According to a model fitted to full electron-phonon transport (PBEsol, on bands fitted to HSE06's, with spin-orbit coupling), InCd2AgS4 (I-42m) has a peak power factor with holes of 7 μW/(cm K²).